- AgSb3S6 [C2/m]: r²SCAN Sb-site bond distance averaged over the first neighbor shell 2.848 Å
- In2AlBSb4 [Amm2]: r²SCAN (remark: doubtful: the result may have an error that comes from the set-up or the analysis) Sb-site bond distance averaged over the first neighbor shell 2.558 Å
- beta-SbO2: r²SCAN Sb-site bond distance averaged over the first neighbor shell 2.040 Å